Simulation summary

## W segregated to the coincidence interface between Cu(111) and C-terminated 3C-SiC(-1-1-1), 1 solute per 0.72 nm², 13:9 surface unit cell match, twist angle 13.9°, SiC strain -1.4% and -1.4%
RPBE results
remark: not checked against measurements; an idealized interface, with no sites tried inside the SiC
ΔE_seg for the most stable segregation site, bulk Cu substitutional reference (negative = attractive): -0.79 eV

## Ru at the fcc Cu Σ17(410)[001] symmetric tilt grain boundary, Cu-site substitution at the loosest site, GB area per solute 0.79 nm²
DFT-r2SCAN results
remark: this method missed its lab check
energy of the segregated solute minus that of the solute on a substitutional site in bulk Cu: -0.29 eV

## Nb at the coincidence interface between Cu(111) and bcc Ta(110), one solute per 0.78 nm² of interface, lattice-matched at 14:10 surface cells with a 10.2° twist, mismatch strain of 3.1% and -2.7% taken up by Ta
RPBE results
remark: not checked against measurements; an idealized interface, with no sites tried inside the Ta
ΔE_seg for the most stable segregation site, bulk Cu substitutional reference (negative = attractive): -0.82 eV

## palladium segregated at the Cu(111)∥N-terminated wz-AlN(000-1) coincidence interface, 1 solute per 0.72 nm², 13:9 surface unit cell match, twist angle 13.9°, AlN strain -2.2% and -2.2%
RPBE results
remark: not checked against measurements; an idealized interface, with no sites tried inside the AlN; the cell's two interfaces act on each other across the thin layer
ΔE_seg for the most stable segregation site, bulk Cu substitutional reference (negative = attractive): -0.10 eV